LiPbNO (R3m); DFT-PBEsol; formation energy: -0.5 eV/atom
Ga₃AlBa₂Te₈ (P-42m, no. 111); hybrid DFT (HSE06); ρ_calc: 5.097 g cm⁻³; average nearest-neighbor distance ⟨dNN⟩: 2.778 angstrom; length of lattice vector a: 8.593 angstrom; lattice constant c: 6.758 angstrom; mean bond length at the Al site for 4-fold coordination: 2.633 angstrom; mean bond length at the Ga site for 4-fold coordination: 2.641 angstrom
Ag₃V (Pm-3m, no. 221); MS1; mean atomic volume: 17 Å³ per atom
Pb₂Zn₂SeS₃ (Pm, no. 6); hybrid DFT (HSE06); calculated electronic band gap: 2.5 eV